Computed values

* amorphous In-Ga-Zn oxide (In:Ga:Zn = 10:1:1), O atom (bonded to 3 In; 3.99 Å from the defect) at interstitial H (charge -1; as a hydroxyl; nearest metals In at 2.5 Å, In at 2.6 Å, In at 2.8 Å, In at 2.8 Å and Zn at 3.4 Å): LAK on r2SCAN geometries (remark: such values missed their lab check; a learned potential made the glass; it may ionize in a larger cell; metals trap two of the electrons, and in HSE06 such forms are almost never as stable as charge +1) oxygen-17 quadrupolar coupling C_Q 3.33 MHz
* amorphous InGaZnO4 (cooled at 3 K/ps), O atom (bonded to 4 In; to 4 In and 1 Zn without the defect; 3.54 Å from the defect) at interstitial H (charge -1; as a hydroxyl; nearest metals Ga at 2.3 Å, Ga at 2.5 Å, In at 2.7 Å, In at 2.9 Å and Ga at 2.9 Å): DFT-r2SCAN (remark: such values missed their lab check; a learned potential made the glass; it may ionize in a larger cell; metals trap two of the electrons, and in HSE06 such forms are almost never as stable as charge +1; includes a lasting rearrangement of the glass) oxygen-17 quadrupolar coupling C_Q -1.33 MHz, asymmetry η$_Q$ of the quadrupole coupling tensor 0.57
* amorphous In$_2$O$_3$ (a-In$_2$O$_3$), O atom (bonded to 4 In; to 3 In without the defect; 3.97 Å from the defect) at interstitial H (charge -1; as a hydroxyl; nearest metals In at 2.6 Å, In at 2.7 Å, In at 2.8 Å, In at 2.8 Å and In at 3.1 Å): LAK on r2SCAN geometries (remark: such values missed their lab check; a learned potential made the glass; it may ionize in a larger cell; metals trap two of the electrons, and in HSE06 such forms are almost never as stable as charge +1; includes a lasting rearrangement of the glass) oxygen-17 quadrupolar coupling C_Q 1.25 MHz
* amorphous mixed oxide of indium, gallium and zinc in the atomic proportions 1:3:2, O atom (bonded to 2 Ga and 1 Zn; 3.03 Å from the defect) at interstitial H (charge +1; as a hydroxyl; nearest metals Ga at 2.5 Å, In at 2.6 Å, Zn at 2.7 Å, Ga at 2.9 Å and Ga at 3.3 Å): DFT-r2SCAN (remark: such values missed their lab check; a learned potential made the glass) oxygen-17 quadrupolar coupling C_Q 4.50 MHz, asymmetry η$_Q$ of the quadrupole coupling tensor 0.24
* amorphous Ga$_2$O$_3$ (a-Ga$_2$O$_3$), O atom (bonded to 3 Ga at 1.83 to 1.85 Å), defect-free, quenched sample 3: HSE06 on r2SCAN geometries (remark: such values missed their lab check; a learned potential made the glass) oxygen-17 quadrupolar coupling C_Q 5.45 MHz
* amorphous mixed oxide of indium, gallium and zinc in the atomic proportions 3:1:2, O atom (of a hydroxyl; neighbours Zn at 1.94 Å (which has 4 O), Zn at 2.11 Å (4 O), In at 2.30 Å (6 O); H at 0.975 Å; 0.98 Å from the defect) at interstitial H (charge +1; as a hydroxyl; nearest metals Zn at 2.3 Å, Zn at 2.5 Å, Zn at 2.5 Å, In at 2.6 Å and In at 2.7 Å): HSE06 on r2SCAN geometries (remark: such values missed their lab check; a learned potential made the glass) oxygen-17 quadrupolar coupling C_Q -5.29 MHz, asymmetry η$_Q$ of the quadrupole coupling tensor 0.52
* amorphous In-Ga-Zn oxide (In:Ga:Zn = 1:3:6), O atom (bonded to 1 Ga and 2 Zn; 2.92 Å from the defect) at an O vacancy holding one H (charge +1; as H on metal; the missing O was bonded to 1 Ga and 3 Zn; nearest metals Zn at 1.8 Å, Zn at 1.9 Å, Zn at 2.3 Å, Ga at 2.8 Å and Zn at 3.3 Å): LAK on r2SCAN geometries (remark: such values missed their lab check; a learned potential made the glass) oxygen-17 quadrupolar coupling C_Q 4.75 MHz
* amorphous In-Ga-Zn oxide (In:Ga:Zn = 2:1:1), O atom (bonded to 2 In and 1 Zn; 3.09 Å from the defect) at interstitial H (charge -1; as H on metal; nearest metals Ga at 1.6 Å, Zn at 2.4 Å, In at 2.7 Å, In at 3.3 Å and In at 3.3 Å): DFT-r2SCAN (remark: such values missed their lab check; a learned potential made the glass; usually not the lowest form at this charge) oxygen-17 quadrupolar coupling C_Q 5.38 MHz, asymmetry η$_Q$ of the quadrupole coupling tensor 0.43
* amorphous In-Zn oxide (In:Zn = 1:2), O atom (bonded to 1 In and 3 Zn; 3.81 Å from the defect) at interstitial H (charge +1; as a hydroxyl; nearest metals Zn at 2.5 Å, Zn at 2.6 Å, In at 2.6 Å, In at 2.6 Å and Zn at 2.8 Å): DFT-r2SCAN (remark: such values missed their lab check; a learned potential made the glass) oxygen-17 quadrupolar coupling C_Q -1.92 MHz, asymmetry η$_Q$ of the quadrupole coupling tensor 0.37
* amorphous mixed oxide of indium, gallium and zinc in the atomic proportions 1:1:2, O atom (bonded to 4 In; 3.52 Å from the defect) at an O vacancy holding one H (charge +1; as H on metal; the missing O was bonded to 2 In and 2 Zn; nearest metals Zn at 1.9 Å, In at 2.1 Å, In at 2.5 Å, Zn at 3.0 Å and Ga at 3.4 Å): LAK on r2SCAN geometries (remark: such values missed their lab check; a learned potential made the glass) oxygen-17 quadrupolar coupling C_Q -1.89 MHz
* a-Ga-Zn-O (cation ratio Ga:Zn = 5:1), O atom (bonded to 2 Ga and 1 Zn; 3.70 Å from the defect) at an O vacancy holding one H (charge -1; as H on metal; the missing O was bonded to 2 Ga and 2 Zn; nearest metals Ga at 1.4 Å, Ga at 1.7 Å, Ga at 2.1 Å, Ga at 3.0 Å and Ga at 3.6 Å): DFT-r2SCAN (remark: such values missed their lab check; a learned potential made the glass; metals trap two of the electrons, and in HSE06 such forms are almost never as stable as charge +1) oxygen-17 quadrupolar coupling C_Q 5.80 MHz, asymmetry η$_Q$ of the quadrupole coupling tensor 0.48
* amorphous In-Ga oxide (In:Ga = 3:1), O atom (bonded to 3 In at 2.04 to 2.21 Å), defect-free, quenched sample 1: r2SCAN with semicore states (remark: such values missed their lab check; a learned potential made the glass) oxygen-17 quadrupolar coupling C_Q -1.81 MHz